Computed values

r2SCAN+rVV10 predicts that the band of the rock of CH3 bonded to N (mixed with the antisymmetric deformation of CH3 bonded to N; the highest in wavenumber of 3 such; 3 modes per cell) at the reacting site after the step Si-H* + Hf(NMe2)4 → Si-Hf(NMe2)3* + HNMe2 on 4H-SiC(0001) surface with each topmost Si atom terminated by one H (cell area 1.0 nm²) (remark: the product may have lower forms) has a ν̃_harm of the band's lowest-wavenumber component of 1273 cm-1 and a harmonic vibrational frequency of the band's highest mode of 1277 cm-1.
DD-r2SCAN predicts that Ba on Hf's site next to interstitial Li in monoclinic HfO2 in P21/c (in its lowest form at each charge) (remark: not checked against measurements) has a minimum principal component of the elastic dipole tensor, charge state -1, Fermi level at the valence band maximum (positive for expansion) of 27.7 eV, a middle eigenvalue of the elastic dipole tensor, charge state -1, E$_{F}$ at the valence band maximum (positive for lattice expansion) of 34.1 eV and a P$_{1}$ in the -1 charge state for E$_{F}$ = E$_{v}$ (elastic dipole principal values ordered P$_{1}$ ≥ P$_{2}$ ≥ P$_{3}$, positive for dilatation of the crystal) of 41.8 eV.